Computed values

According to HSE06 + SOC, electrons in the conduction band of Ca3Ga2N4 (calcium gallium nitride) (space group C2/c, No. 15) has a Seebeck coefficient S at T = 900 K and doping concentration 1e+18 cm⁻³ of -478 uV/K, a Seebeck coefficient S at T = 900 K and doping concentration 1e+19 cm⁻³ of -285 uV/K and a Seebeck coefficient S at T = 900 K and doping concentration 1e+20 cm⁻³ of -124 uV/K. At the r2SCAN + SOC level, free holes in LaY3(BO3)4 (space group R32, No. 155) shows a Seebeck coefficient S at T = 900 K and doping concentration 1e+18 cm⁻³ of 767 uV/K, a Seebeck coefficient S at T = 900 K and doping concentration 1e+19 cm⁻³ of 569 uV/K, a Seebeck coefficient S at T = 900 K and doping concentration 1e+20 cm⁻³ of 373 uV/K and a Seebeck coefficient S at T = 900 K and doping concentration 1e+21 cm⁻³ of 191 uV/K. According to HSE06 + SOC, free holes in germanium monoxide (GeO) (space group Pmn21, No. 31) has a Seebeck coefficient S at T = 900 K and doping concentration 1e+18 cm⁻³ of 614 uV/K, a Seebeck coefficient S at T = 900 K and doping concentration 1e+19 cm⁻³ of 416 uV/K, a Seebeck coefficient S at T = 900 K and doping concentration 1e+20 cm⁻³ of 226 uV/K and a Seebeck coefficient S at T = 900 K and doping concentration 1e+21 cm⁻³ of 79 uV/K. At the HSE06 + SOC level, free holes in Ba2PdTiO6 (barium palladium titanium oxide) (space group Fm-3m, No. 225) shows a Seebeck coefficient S at T = 900 K and doping concentration 1e+18 cm⁻³ of 916 uV/K, a Seebeck coefficient S at T = 900 K and doping concentration 1e+19 cm⁻³ of 718 uV/K, a Seebeck coefficient S at T = 900 K and doping concentration 1e+20 cm⁻³ of 519 uV/K and a Seebeck coefficient S at T = 900 K and doping concentration 1e+21 cm⁻³ of 322 uV/K. According to HSE06 + SOC, free holes in Sc2O2(SeO3) (space group P21/c, No. 14) (remark: The holes are so heavy that they may hop rather than move in bands, which the calculation assumes) has a Seebeck coefficient S at T = 900 K and doping concentration 1e+18 cm⁻³ of 834 uV/K, a Seebeck coefficient S at T = 900 K and doping concentration 1e+19 cm⁻³ of 635 uV/K, a Seebeck coefficient S at T = 900 K and doping concentration 1e+20 cm⁻³ of 437 uV/K and a Seebeck coefficient S at T = 900 K and doping concentration 1e+21 cm⁻³ of 241 uV/K. At the r2SCAN + SOC level, holes in LaAuSn (space group P63mc) (remark: The undoped crystal's own electrons and holes change the coefficient by 10 μV/K or more up to 10²⁰ per cm³ at 300 K, up to 10²⁰ at 600 K and up to 10²⁰ at 900 K, and the second set's often at heavier doping and lower temperature too. Those values, of which some even have their sign reversed, hang on the overlap, and on giving electrons and holes the same relaxation time. r2SCAN can close a real gap) shows a Seebeck coefficient S at T = 900 K and doping concentration 1e+18 cm⁻³ of 5 uV/K, a Seebeck coefficient S at T = 900 K and doping concentration 1e+19 cm⁻³ of 7 uV/K, a Seebeck coefficient S at T = 900 K and doping concentration 1e+20 cm⁻³ of 24 uV/K and a Seebeck coefficient S at T = 900 K and doping concentration 1e+21 cm⁻³ of 65 uV/K. At the r2SCAN + SOC level, free holes in NaAlSiO4 (space group P213, No. 198) (remark: The holes are so heavy that they may hop rather than move in bands, which the calculation assumes) shows a Seebeck coefficient S at T = 900 K and doping concentration 1e+18 cm⁻³ of 887 uV/K, a Seebeck coefficient S at T = 900 K and doping concentration 1e+19 cm⁻³ of 688 uV/K, a Seebeck coefficient S at T = 900 K and doping concentration 1e+20 cm⁻³ of 490 uV/K and a Seebeck coefficient S at T = 900 K and doping concentration 1e+21 cm⁻³ of 290 uV/K. At the HSE06 + SOC level, free holes in Ba2Ca2As2O (space group I4/mmm, No. 139) shows a Seebeck coefficient S at T = 900 K and doping concentration 1e+18 cm⁻³ of 540 uV/K, a Seebeck coefficient S at T = 900 K and doping concentration 1e+19 cm⁻³ of 357 uV/K, a Seebeck coefficient S at T = 900 K and doping concentration 1e+20 cm⁻³ of 184 uV/K and a Seebeck coefficient S at T = 900 K and doping concentration 1e+21 cm⁻³ of 93 uV/K. According to r2SCAN + SOC, electrons in the conduction band of alpha-lead fluoride (space group Pnma, No. 62) has a Seebeck coefficient S at T = 900 K and doping concentration 1e+18 cm⁻³ of -771 uV/K, a Seebeck coefficient S at T = 900 K and doping concentration 1e+19 cm⁻³ of -573 uV/K, a Seebeck coefficient S at T = 900 K and doping concentration 1e+20 cm⁻³ of -378 uV/K and a Seebeck coefficient S at T = 900 K and doping concentration 1e+21 cm⁻³ of -199 uV/K. According to HSE06 hybrid DFT, electrons in the conduction band of Ho3AlC (holmium aluminum carbide) (space group Pm-3m, No. 221) has a Seebeck coefficient S at T = 900 K and doping concentration 1e+18 cm⁻³ of -25 uV/K, a Seebeck coefficient S at T = 900 K and doping concentration 1e+19 cm⁻³ of -26 uV/K, a Seebeck coefficient S at T = 900 K and doping concentration 1e+20 cm⁻³ of -39 uV/K and a Seebeck coefficient S at T = 900 K and doping concentration 1e+21 cm⁻³ of -69 uV/K. At the HSE06 + SOC level, electrons in the conduction band of cadmium metagermanate ilmenite shows a Seebeck coefficient S at T = 900 K and doping concentration 1e+18 cm⁻³ of -455 uV/K, a Seebeck coefficient S at T = 900 K and doping concentration 1e+19 cm⁻³ of -262 uV/K and a Seebeck coefficient S at T = 900 K and doping concentration 1e+20 cm⁻³ of -100 uV/K. According to HSE06 + SOC, electrons in CuZn2AlSe4 (space group I-42m) has a Seebeck coefficient S at T = 900 K and doping concentration 1e+18 cm⁻³ of -396 uV/K, a Seebeck coefficient S at T = 900 K and doping concentration 1e+19 cm⁻³ of -208 uV/K and a Seebeck coefficient S at T = 900 K and doping concentration 1e+20 cm⁻³ of -72 uV/K. According to r2SCAN + SOC, electrons in the conduction band of C4H12CaO10 (space group P-1, No. 2) (remark: The electrons are so heavy that they may hop rather than move in bands, which the calculation assumes) has a Seebeck coefficient S at T = 900 K and doping concentration 1e+18 cm⁻³ of -772 uV/K, a Seebeck coefficient S at T = 900 K and doping concentration 1e+19 cm⁻³ of -574 uV/K, a Seebeck coefficient S at T = 900 K and doping concentration 1e+20 cm⁻³ of -375 uV/K and a Seebeck coefficient S at T = 900 K and doping concentration 1e+21 cm⁻³ of -174 uV/K. At the HSE06 + SOC level, electrons in the conduction band of strontium molybdate (SrMoO4) (space group Cmcm, No. 63) shows a Seebeck coefficient S at T = 900 K and doping concentration 1e+18 cm⁻³ of -696 uV/K, a Seebeck coefficient S at T = 900 K and doping concentration 1e+19 cm⁻³ of -498 uV/K, a Seebeck coefficient S at T = 900 K and doping concentration 1e+20 cm⁻³ of -302 uV/K and a Seebeck coefficient S at T = 900 K and doping concentration 1e+21 cm⁻³ of -129 uV/K. According to r2SCAN + SOC, free holes in cesium hexafluorogermanate (Cs2GeF6) (space group Fm-3m, No. 225) (remark: The holes are so heavy that they may hop rather than move in bands, which the calculation assumes) has a Seebeck coefficient S at T = 900 K and doping concentration 1e+18 cm⁻³ of 943 uV/K, a Seebeck coefficient S at T = 900 K and doping concentration 1e+19 cm⁻³ of 746 uV/K, a Seebeck coefficient S at T = 900 K and doping concentration 1e+20 cm⁻³ of 548 uV/K and a Seebeck coefficient S at T = 900 K and doping concentration 1e+21 cm⁻³ of 349 uV/K. According to HSE06 + SOC, holes in K2LiAlH6 (space group R-3m) has a Seebeck coefficient S at T = 900 K and doping concentration 1e+18 cm⁻³ of 715 uV/K, a Seebeck coefficient S at T = 900 K and doping concentration 1e+19 cm⁻³ of 516 uV/K, a Seebeck coefficient S at T = 900 K and doping concentration 1e+20 cm⁻³ of 320 uV/K and a Seebeck coefficient S at T = 900 K and doping concentration 1e+21 cm⁻³ of 139 uV/K. According to r2SCAN + SOC, electrons in BiCuP2Se6 (space group R-3) (remark: The undoped crystal's own electrons and holes change the coefficient by 10 μV/K or more up to 10¹⁸ per cm³ at 900 K, and the second set's often at heavier doping and lower temperature too. Those values hang on the gap, and on giving electrons and holes the same relaxation time. r2SCAN usually makes a gap too narrow. HSE06 gives these bands a gap of 1.61 eV) has a Seebeck coefficient S at T = 900 K and doping concentration 1e+18 cm⁻³ of -632 uV/K, a Seebeck coefficient S at T = 900 K and doping concentration 1e+19 cm⁻³ of -452 uV/K, a Seebeck coefficient S at T = 900 K and doping concentration 1e+20 cm⁻³ of -261 uV/K and a Seebeck coefficient S at T = 900 K and doping concentration 1e+21 cm⁻³ of -82 uV/K. According to HSE06 + SOC, electrons in the conduction band of LaCuMg2S4 (lanthanum copper magnesium sulfide) (space group Cmcm, No. 63) has a Seebeck coefficient S at T = 900 K and doping concentration 1e+18 cm⁻³ of -540 uV/K, a Seebeck coefficient S at T = 900 K and doping concentration 1e+19 cm⁻³ of -344 uV/K and a Seebeck coefficient S at T = 900 K and doping concentration 1e+20 cm⁻³ of -165 uV/K. At the HSE06 + SOC level, electrons in CdZn2O3 (space group Cc) shows a Seebeck coefficient S at T = 900 K and doping concentration 1e+18 cm⁻³ of -442 uV/K, a Seebeck coefficient S at T = 900 K and doping concentration 1e+19 cm⁻³ of -250 uV/K and a Seebeck coefficient S at T = 900 K and doping concentration 1e+20 cm⁻³ of -95 uV/K. At the r2SCAN + SOC level, free holes in sodium aluminium diphosphate (NaAlP2O7) (space group P21/c, No. 14) shows a Seebeck coefficient S at T = 900 K and doping concentration 1e+18 cm⁻³ of 772 uV/K, a Seebeck coefficient S at T = 900 K and doping concentration 1e+19 cm⁻³ of 573 uV/K, a Seebeck coefficient S at T = 900 K and doping concentration 1e+20 cm⁻³ of 375 uV/K and a Seebeck coefficient S at T = 900 K and doping concentration 1e+21 cm⁻³ of 176 uV/K. According to r2SCAN + SOC, free holes in ErPdSb (erbium palladium antimonide) (space group F-43m, No. 216) (remark: The undoped crystal's own electrons and holes change the coefficient by 10 μV/K or more up to 10¹⁸ per cm³ at 300 K, up to 10¹⁹ at 600 K and up to 10²⁰ at 900 K, and the second set's often at heavier doping and lower temperature too. Those values hang on the gap, and on giving electrons and holes the same relaxation time. In the DFT code and without spin-orbit coupling, HSE06 gives these bands a gap of 0.43 eV) has a Seebeck coefficient S at T = 900 K and doping concentration 1e+18 cm⁻³ of 24 uV/K, a Seebeck coefficient S at T = 900 K and doping concentration 1e+19 cm⁻³ of 58 uV/K and a Seebeck coefficient S at T = 900 K and doping concentration 1e+20 cm⁻³ of 152 uV/K. At the HSE06 + SOC level, free holes in lithium nitrate (LiNO3) (space group R-3c, No. 167) shows a Seebeck coefficient S at T = 900 K and doping concentration 1e+18 cm⁻³ of 912 uV/K, a Seebeck coefficient S at T = 900 K and doping concentration 1e+19 cm⁻³ of 714 uV/K, a Seebeck coefficient S at T = 900 K and doping concentration 1e+20 cm⁻³ of 515 uV/K and a Seebeck coefficient S at T = 900 K and doping concentration 1e+21 cm⁻³ of 316 uV/K. According to r2SCAN + SOC, electrons in the conduction band of Na3AlP2 (sodium aluminum phosphide) (space group Ibam, No. 72) has a Seebeck coefficient S at T = 900 K and doping concentration 1e+18 cm⁻³ of -643 uV/K, a Seebeck coefficient S at T = 900 K and doping concentration 1e+19 cm⁻³ of -446 uV/K, a Seebeck coefficient S at T = 900 K and doping concentration 1e+20 cm⁻³ of -255 uV/K and a Seebeck coefficient S at T = 900 K and doping concentration 1e+21 cm⁻³ of -99 uV/K. At the HSE06 + SOC level, free holes in stannite Cu2HgSnS4 shows a Seebeck coefficient S at T = 900 K and doping concentration 1e+18 cm⁻³ of 204 uV/K, a Seebeck coefficient S at T = 900 K and doping concentration 1e+19 cm⁻³ of 507 uV/K, a Seebeck coefficient S at T = 900 K and doping concentration 1e+20 cm⁻³ of 324 uV/K and a Seebeck coefficient S at T = 900 K and doping concentration 1e+21 cm⁻³ of 149 uV/K.